We ran DFT-HSE06 on interstitial H near the interface of amorphous HfO2 on amorphous In3GaZn2O8 (3.6 Å into the amorphous In3GaZn2O8 from interface 2, bonded to 1 O at charge +1, bonded to 1 Ga + 1 In at charge -1, Fermi level at the VBM of amorphous In3GaZn2O8, against H2 molecules) (remark: one site in one model; its depth differs with its charge; not checked against measurements) and found that its E_form(q = -1) is 3.90 eV.
When cyclo[C(CHCH)CH(O)CHCHCHCH] adsorbed on Ru(10-15) is calculated with optB88-vdW//rev-vdW-DF2 (remark: the same calculation in rev-vdW-DF2 missed its lab check), the energy of formation from CH4(g), H2O(g) and H2(g) is 6.58 eV.
We ran optB88-vdW//rev-vdW-DF2 on CHCHC adsorbed on Si-terminated PtSi(011) (axes b < a < c) (remark: the same calculation in rev-vdW-DF2 missed its lab check) and found that its ΔE_form (ref. CH4(g) and H2(g)) is 4.80 eV.
When AlH(iPr-amd) adsorbed on Co(0001) (iPr-amd: N,N'-diisopropylacetamidinate) is calculated with rev-vdW-DF2 (remark: this method missed its lab check; some starts fell apart, so it may be short-lived), the formation energy relative to Al(s), CH4(g), NH3(g) and H2(g) is 4.70 eV.
When adsorbed Hf(NH2)Cl3 on Hf/N-terminated HfN(100) is calculated with optB88-vdW//rev-vdW-DF2 (remark: the same calculation in rev-vdW-DF2 missed its lab check; the program warned about an electronic state), the formation energy relative to Hf(s), HCl(g), NH3(g) and H2(g) is -9.60 eV.
When SiBrCH3 on Si-terminated Mo3Si(110) is calculated with optB88-vdW//rev-vdW-DF2 (remark: the same calculation in rev-vdW-DF2 missed its lab check; some starts fell apart, so it may be short-lived), the formation energy w.r.t. CH4(g) + SiH4(g) + HBr(g) + H2(g) is -1.68 eV.
When the N_O defect in a-In-Zn-O (In/Zn = 2/1) (O site originally coordinated by three In at 2.09, 2.09 and 2.12 Å, Fermi level at the CBM, relative to ½N2 and ½O2) is calculated with HSE06 (relaxed in HSE06) (remark: a learned potential made the glass; not checked against measurements, and a related check on crystals missed; one site in one model), the E_form, charge state +1 is 4.38 eV and the E_form, charge state 0 is 4.54 eV.
When V_N near the Si3N4/Si(111) interface (1.2 Å into a-Si3N4 from interface 2, 3 Si neighbors, EF = E_VBM(Si), N2 molecule reference) is calculated with DFT-r2SCAN (remark: one site in one model; not checked against measurements), the E_form(q = +1) is 4.20 eV, the E_form(q = 0) is 4.32 eV and the E_form(q = -1) is 5.08 eV.
When the O-site Cl dopant in a-InGaZnO4 (at an O site originally bonded to Ga at 1.93 Å, Zn at 1.95 Å, Ga at 1.97 Å, Fermi level at the conduction band minimum, against ½Cl2 and ½O2) is calculated with HISS (remark: a learned potential made the glass; not checked against measurements; one site in one model), the E_form, charge state +1 is 1.07 eV.
When adsorbed OH on Mo(110) is calculated with RPBE//rev-vdW-DF2 (remark: the same calculation in rev-vdW-DF2 missed its lab check), the ΔE_form (ref. H2O(g) and H2(g)) is -0.88 eV.
We ran r²SCAN+rVV10//rev-vdW-DF2 on adsorbed AlHCl on Al/Rh-terminated RhAl(110) (remark: the same calculation in rev-vdW-DF2 missed its lab check; a bond is so stretched that an adsorbate may be little more than its pieces) and found that its energy of formation from Al(s) and HCl(g) is -3.27 eV.
We ran DD-PBE0 on Cl_i defect in amorphous In-Ga-Zn oxide, cation ratio In:Ga:Zn = 2:3:1 (at a site where it is a chloride anion at net charge -1, Cl bound to neighboring In at 2.54 Å and Ga at 2.56 Å, electron chemical potential at the CBM, μ_Cl = ½μ(Cl2)) (remark: a learned potential made the glass; not checked against measurements; one site in one model) and found that its E_form, charge state -1 is -1.42 eV.
When adsorbed Al(C2H5)2 on Al/Co-terminated CoAl(110) is calculated with RPBE//rev-vdW-DF2 (remark: the same calculation in rev-vdW-DF2 missed its lab check), the E_f [reference phases: Al(s), CH4(g), H2(g)] is 2.51 eV.
When hydrogen interstitial near the interface of nitrided SiO2 on polar 4H-SiC surfaces (3.5 Å into the amorphous SiO2 from interface 1, the Si face, (0001), of 4H-SiC against nitrided SiO2, bonded to 1 O at charge +1, bonded to 1 Si at charge -1, Fermi level at the VBM of 4H-SiC, against H2 molecules) is calculated with DFT-r2SCAN (remark: one site in one model; not checked against measurements), the E_form(q = 0) is 2.26 eV and the E_form(q = -1) is 3.43 eV.
We ran DD-PBE0 on N on O's site in amorphous In-Ga-Zn oxide (In:Ga:Zn = 1:2:1) (at an O site originally bonded to Ga at 1.82 Å, Ga at 1.85 Å, Ga at 2.09 Å, Fermi level at the conduction band minimum, against ½N2 and ½O2) (remark: a learned potential made the glass; not checked against measurements, and a related check on crystals missed; one site in one model) and found that its E_form, charge state -1 is 3.04 eV.
When O vacancy near the amorphous Al2O3/amorphous SiO2 interface (d = 4.5 Å from interface 2 into a-SiO2, local coordination 2 × Si, EF = EV (a-Al2O3), μ ref. O2 molecule) is calculated with DFT-HSE06 (remark: one site in one model; not checked against measurements), the E_form(q = +1) is 2.65 eV and the E_form(q = 0) is 5.58 eV.